{"formula": "PtSbP", "sg": "Pca21", "xc": "r2SCAN", "net magnetic moment μ [Bohr magnetons per atom]": 0.0}
{"formula": "Ag3TeS3I", "sg": "R3m", "xc": "r2SCAN+rVV10", "net magnetic moment μ [Bohr magnetons per atom]": 0.0}
{"formula": "AlOI (aluminium oxyiodide)", "sg": "Pmmn", "xc": "rev-vdW-DF2", "net magnetic moment μ [Bohr magnetons per atom]": 0.0}
{"formula": "Pt3HgTl2", "sg": "P6/mmm", "xc": "r2SCAN", "net magnetic moment μ [Bohr magnetons per atom]": 0.0}
{"formula": "YCrF6", "sg": "R-3", "xc": "r2SCAN+U", "net magnetic moment μ [Bohr magnetons per atom]": 0.0}
{"formula": "Mn2ZnAs2", "sg": "P-4m2", "xc": "r2SCAN+rVV10", "net magnetic moment μ [Bohr magnetons per atom]": 0.0}
{"formula": "Th2CO2", "sg": "P-3m1", "xc": "r2SCAN", "net magnetic moment μ [Bohr magnetons per atom]": 0.0}
{"formula": "SrCaGe", "sg": "Pnma", "xc": "r2SCAN+rVV10", "net magnetic moment μ [Bohr magnetons per atom]": 0.0}